| compound | space group | functional | ΔHf [eV per atom] |
|---|---|---|---|
| La2Cu6In | #164 | PET-MAD-S 1.6 (machine-learned potential) | -0.17 |